DFT results

Hf2Zr2Se3S5, two-dimensional crystal
functional: DFT (PBEsol)
remark: doubtful: it includes the strain energy of another functional's geometry
energy of mixing from HfZrSe4 and HfZrS4 as such sheets: 1.054 meV/atom

HfZrSi2O8 [I-4, tetragonal], neutral hafnium on the silicon site (Hf_{Si}) (site 1 of 2), 24 atoms/cell
functional: HSE03
calculated widest gap near the Fermi level: 5.729 eV
calculated gap between filled and empty levels: 5.729 eV

Pb3SSeTe(11-20) [P3m1, trigonal], slab thickness = 4.4 Å
functional: DFT (PBE)
ionization potential: 4.8 eV

ScIn4AlN6 [Pm, monoclinic]
functional: PET-OMat-S+D3(BJ) (machine-learned potential)
volume: 12 Å³/atom

In2Cu [Fm-3m, cubic], neutral copper on the indium site (Cu_{In}), 24 atoms/cell
functional: DFT (PBEsol)
mean outward shift of the defect site's first shell of neighbours: -0.033 Å
largest shift of a host atom: 0.109 Å

NbMoS4, bismuth atom occupying a molybdenum lattice site (Bi_{Mo}) in a sheet, biaxial strain ε∥ = -1%, Bi doping level 25%
functional: DFT (PBE)
density of states within about 0.4 eV of the Fermi level: 0.358 states/eV per atom

In4GaAlP6 [Pm], As substituting for P (next to 2 Ga and 2 In), 1 in 12
functional: SCAN
remark: doubtful: it includes the strain energy of another functional's geometry
substitution energy: 0.1 eV

PbGeCSi [P3m1, trigonal], antimony atom occupying a germanium lattice site (Sb_{Ge}), 25% Sb-doped
functional: DFT (PBEsol)
density of states within about 0.4 eV of the Fermi level: 0.248 states/eV per atom

Sc2TiSiO7(010) [Cm, monoclinic], slab thickness = 4.4 Å
functional: DFT (PBE)
ionization potential: 5.3 eV

T2-MgAl2C2, lithium atom occupying a magnesium lattice site (Li_{Mg}), site fraction 1/9
functional: r2SCAN+D3(BJ)
calculated gap between filled and empty levels: 0.000 eV

In3GaAs2Sb2 [Cm, monoclinic]
functional: optB88-vdW
calculated band gap: 0.0 eV

B2 AlRu [Pm-3m], (110) surface, 4.2 Å film
functional: MACE-MPA-0 (machine-learned potential)
surface energy: 2.3 J/m2

Au2InGa2(0001) [P63/mmc, hexagonal], slab thickness = 13.2 Å
functional: DFT (PBE)
mean distance to the nearest neighbour: 2.661 Å
distance between the film's outermost nuclei: 10.95 Å
shortest distance between two atoms: 2.582 Å

2H-gallium(III) phosphide, neutral hydrogen in an interstitial position (H_{i}), 36-atom simulation cell, Ga-rich chemical potentials
functional: optB88-vdW
remark: doubtful: it includes the strain energy of another functional's geometry
formation energy: 2.2 eV

D022 VPd3 [I4/mmm], (100) surface, 7.6 Å film
functional: WC
magnetic moment: 0.3 μB/atom

Pb3Si2C3 [P3m1], sheet, 2 layers
functional: DFT-LDA
remark: doubtful
work function: 4.6 eV

Zr2TiSSe5 [Cm, monoclinic], two-dimensional crystal, 1 layer thick
functional: PBE+D3(BJ)
ionization potential: 5.4 eV

WIrO4 [I41md, tetragonal], antimony atom occupying an iridium lattice site (Sb_{Ir}), 25% Sb-doped
functional: r2SCAN meta-GGA
density of states within about 0.4 eV of the Fermi level: 0.453 states/eV per atom

Ga3PAsSb [P3m1, trigonal], neutral arsenic on the gallium site (As_{Ga}) (next to 3 P and 1 Sb), 24 atoms/cell
functional: DFT-LDA
mean outward shift of the defect site's first shell of neighbours: 0.102 Å
largest shift of a host atom: 0.128 Å

hafnium orthosilicate (HfSiO4) [Cmmm, orthorhombic], (010) surface plane, slab thickness = 9.8 Å
functional: BLYP
ionization potential: 6.7 eV

GaAlN2(11-20) [P3m1, trigonal], slab thickness = 4.8 Å
functional: DFT (PBE)
surface energy: 2.0 J/m2

InAlN2(11-20) [P3m1, trigonal], slab thickness = 5.0 Å
functional: MACE-MPA-0 (machine-learned potential)
surface energy: 1.5 J/m2

Sr4Hf3ZrO12 [P4/m, tetragonal]
functional: DFT (PBEsol)
formation energy: -3.5 eV/atom

manganese disulphide (MnS2) [Pa-3, cubic], (001) surface plane, slab thickness = 8.3 Å
functional: PET-OMat-S (machine-learned potential)
surface energy: 0.9 J/m2